DFT results

When BiSbS2I2 [Pmc2_1] is calculated with DFT (LDA), the m_e* is 0.30 m_e. We ran DFT (LDA) on Al4As2PSb [Pm] (remark: doubtful) and found that its m_e* is 0.28 m_e.